{"compound": "M-phase (P21/c) ZrO2 (-111) film with 3 layers of metal ions and vacuum on both sides", "system": "in-plane lattice relaxed, with areas as cut, bare", "method": "one-shot HSE06 on r2SCAN+rVV10 orbitals and geometries", "remark": "not checked against measurements; the k-mesh can miss a band edge", "depth of the bulk conduction band minimum below the mean vacuum level of the two faces [eV]": 2.57}
{"compound": "a free-standing (110) film of 8 cation layers cut from polar orthorhombic (Pca21) HfO2", "system": "polar axis c, with 3 H2O taken up on each face per 36 Å² cell", "method": "r2SCAN+rVV10", "remark": "not checked against measurements; sensitive to the arrangement of H; the k-mesh can miss a band edge", "depth of the bulk conduction band minimum below the mean vacuum level of the two faces [eV]": 0.80}
{"compound": "isolated slab with 5 metal-atom layers built from bulk ferroelectric Pca21 Hf0.5Zr0.5O2 in the (111) orientation", "system": "polar axis c, Hf and Zr in alternate planes, with 2 H2O taken up on each face per 45 Å² cell", "method": "one-shot HSE06 on r2SCAN+rVV10 orbitals and geometries", "remark": "not checked against measurements; sensitive to the arrangement of H; the k-mesh can miss a band edge", "E_vac − E_CBM(bulk) at the positive polar face [eV]": 1.46, "EA (bulk band edge, negative polar face) [eV]": 2.89}